Simulation summary

Formula, System, Theory, Remark, Quadrupole coupling C_Q of ⁶⁷Zn [MHz], Field-gradient asymmetry η
amorphous InGaZnO4, "Zn atom (bonded to 4 O; 3.07 Å from the defect) at interstitial H (charge -1; as a hydroxyl; nearest metals Ga at 2.4 Å, Ga at 2.4 Å, Zn at 2.6 Å, Zn at 3.1 Å and Zn at 3.1 Å)", DFT (r2SCAN), "such values missed their lab check; a learned potential made the glass; metals trap two of the electrons, and in HSE06 such forms are almost never as stable as charge +1; includes a lasting rearrangement of the glass", 33.2, 0.75